Simulation summary

vdW-DF-cx gives SiGeC3 (Cm) (remark: doubtful: it includes the strain energy of another functional's geometry) an enthalpy of mixing ΔH_mix from the C2/m end members Si2C3 and Ge2C3 of 4.663 meV/atom.